DFT results

reaction Ru(Me-amd)2(CO)2* → Ru(Me-amd)2(CO)* + CO* on Al-terminated RuAl(100) precovered with 1.9 Me-amd per nm², 1.61 nm² cell, Me-amd: N,N'-dimethylacetamidinate by rev-vdW-DF2 (remark: DFT didn't follow the whole path) -> Ru-C distance in the transition state (breaking bond) 2.86 Å, magnitude of the transition state's imaginary frequency (rigid slab) 45 cm-1, net Bader charge on the adsorbate in the transition state -2.93 e, zero-point correction to the forward barrier -0.03 eV